Co4Nb2O9 (P-3c1)
functional: r2SCAN+U
elastic constant (C11): 277 GPa
elastic constant (C12): 149 GPa
elastic constant (C13): 116 GPa
elastic constant (C33): 260 GPa
elastic constant (C44): 39.8 GPa
elastic constant (C14): 10.3 GPa

intermetallic Ta2Pd9Au (P4/mmm)
functional: DFT (r2SCAN)
elastic constant (C11): 288 GPa
elastic constant (C12): 163 GPa
elastic constant (C13): 158 GPa
elastic constant (C33): 275 GPa
elastic constant (C44): 96.5 GPa
elastic constant (C66): 111 GPa

magnesium rhodium antimonide (Mg3Rh4Sb) (R-3m)
functional: DFT (r2SCAN)
elastic constant (C11): 266 GPa
elastic constant (C12): 93.5 GPa
elastic constant (C13): 81.3 GPa
elastic constant (C33): 278 GPa
elastic constant (C44): 76.6 GPa
elastic constant (C14): -6.6 GPa

CaGe2VO7 (C2)
functional: r2SCAN+U
elastic constant (C44): 52.3 GPa
elastic constant (C55): 81.1 GPa
elastic constant (C66): 60.9 GPa
elastic constant (C15): 3.4 GPa
elastic constant (C25): 32.2 GPa
elastic constant (C35): 16.7 GPa

intermetallic LaSc2In3 (P4/mmm)
functional: DFT (r2SCAN)
elastic constant (C11): 72.2 GPa
elastic constant (C12): 59.0 GPa
elastic constant (C13): 55.7 GPa
elastic constant (C33): 88.7 GPa
elastic constant (C44): 54.2 GPa
elastic constant (C66): 52.3 GPa

CaLaC4 (C2/m)
functional: DFT (r2SCAN)
elastic constant (C46): 17.0 GPa

yttrium scandium sulfide (Y3Sc5S8) (R-3m)
functional: DFT (r2SCAN)
elastic constant (C11): 169 GPa
elastic constant (C12): 56.1 GPa
elastic constant (C13): 82.3 GPa
elastic constant (C33): 146 GPa
elastic constant (C44): 82.0 GPa
elastic constant (C14): -35.0 GPa

pakhomovskyite (Co3(PO4)2·8H2O)
functional: r2SCAN+U+rVV10
elastic constant (C44): 27.4 GPa
elastic constant (C55): 48.1 GPa
elastic constant (C66): 20.5 GPa
elastic constant (C15): 11.4 GPa
elastic constant (C25): -1.2 GPa
elastic constant (C35): 5.3 GPa

Ni2V3W(PO4)6 (P1)
functional: r2SCAN+U
elastic constant (C44): 57.5 GPa
elastic constant (C55): 51.5 GPa
elastic constant (C66): 55.1 GPa
elastic constant (C14): 0.6 GPa
elastic constant (C15): -4.0 GPa
elastic constant (C16): -5.5 GPa

rhodium germanide (Rh5Ge3) (Pbam)
functional: DFT (r2SCAN)
elastic constant (C44): 83.7 GPa
elastic constant (C55): 94.4 GPa
elastic constant (C66): 52.4 GPa

nickel cobalt selenide (NiCo2Se6) (C2/m)
functional: r2SCAN+rVV10
remark: elastically unstable
elastic constant (C11): 52.5 GPa
elastic constant (C12): 59.4 GPa
elastic constant (C13): 42.5 GPa
elastic constant (C22): 146 GPa
elastic constant (C23): 70.4 GPa
elastic constant (C33): 121 GPa

MgTe6O13 (R-3)
functional: DFT (r2SCAN)
elastic constant (C11): 108 GPa
elastic constant (C12): 24.2 GPa
elastic constant (C13): 12.1 GPa
elastic constant (C33): 111 GPa
elastic constant (C44): 25.3 GPa
elastic constant (C14): 1.7 GPa